{"compound": "HfF4 on amorphous SiO2 with 2.1 trimethylsiloxy (OSiMe3) and 2.1 OH groups per nm²", "system": "coverage 0.69 × 10¹⁴ cm⁻², molecular state", "method": "r²SCAN+rVV10", "remark": "distant slab atoms move, so it may depend on the cell's size; one small patch, and a learned potential made the glass; the surface is metastable, as it has a lower form", "shortest bond from adsorbate Hf to surface O [Å]": 2.32, "largest change in Hf-F bond length on adsorption [Å]": 0.079}